Simulation summary

the study of a defect (r2SCAN, against HSE06's band edges) gives gallium in an interstitial position (Ga_i) in monoclinic Cd5ZnO6 (C2/m, #12) an E_form (mid-gap Fermi level, growth conditions favoring the defect) of -0.55 eV and a formation energy of the interstitial with the Fermi level at midgap, referenced to the pure element of -2.18 eV.
the study of a defect (r2SCAN, against HSE06's band edges) gives iron in an interstitial position (Fe_i) in FeSi-type RuSi an E_form (mid-gap Fermi level, growth conditions favoring the defect) of 4.22 eV and a formation energy of the interstitial with the Fermi level at midgap, referenced to the pure element of 4.18 eV.
the study of a defect (r2SCAN, against HSE06's band edges) gives a nickel-on-indium substitution (Ni_In) in triclinic Cu2InAlSeS3 (P1, #1) an E_form (mid-gap Fermi level, growth conditions favoring the defect) of 0.31 eV and a formation energy of the defect on its preferred site (Fermi level at midgap, most favourable chemical potentials) of 0.31 eV.
the study of a defect (r2SCAN, against HSE06's band edges) gives oxygen in an interstitial position (O_i) in B3 AlP an E_form (mid-gap Fermi level, growth conditions favoring the defect) of 2.47 eV and a formation energy of the interstitial with the Fermi level at midgap, referenced to the pure element of -2.05 eV.
the study of a defect (r2SCAN, against HSE06's band edges) predicts that a manganese-on-phosphorus substitution (Mn_P) in orthorhombic Cu3PSe2S2 (Pmn21, #31) has an E_form (mid-gap Fermi level, growth conditions favoring the defect) of 0.31 eV.
the study of a defect (r2SCAN, against HSE06's band edges, with one trapped carrier's self-interaction removed) gives a germanium-on-arsenic substitution (Ge_As) in cristobalite-type BAsO4 an E_form (mid-gap Fermi level, growth conditions favoring the defect) of 1.10 eV.
the study of a defect (r2SCAN, against HSE06's band edges) predicts that hydrogen in an interstitial position (H_i) in monoclinic BaPt4As6 (C2/c, #15) has an E_form (mid-gap Fermi level, growth conditions favoring the defect) of 1.40 eV.
the study of a defect (r2SCAN, against HSE06's band edges) gives boron in an interstitial position (B_i) in tetragonal Ga2SiSe (I-42d, #122) an E_form (mid-gap Fermi level, growth conditions favoring the defect) of 3.39 eV and a formation energy of the interstitial with the Fermi level at midgap, referenced to the pure element of 3.34 eV.